Simulation summary

With r2SCAN+rVV10, we obtain for D024 TiNi3 a B_0 of 221 GPa.
With r2SCAN+D4, we obtain for Cu3SbSe4 (I-42m) a B_0 of 68 GPa.